Crystal; Case; Functional; Remark; Initial-state O 1s core-level binding energy shift relative to the O average in the defect-free film [eV]; O 1s binding energy shift in the initial-state approximation, relative to the same atom without the defect [eV]
amorphous InGaZnO4 of low density (5.53 g/cm³); "O atom (bonded to 1 Ga and 3 Zn; 3.66 Å from the defect) at an O vacancy holding two H (charge 0; as two H on metals; the missing O was bonded to 1 Ga and 2 Zn; nearest metals Zn at 1.7 Å, Ga at 2.2 Å, Zn at 2.6 Å, Zn at 3.3 Å and Ga at 3.7 Å)"; DFT (r2SCAN); "not checked against measurements; a learned potential made the glass; includes a lasting rearrangement of the glass; with the core hole its sign may differ"; 0.44; -0.06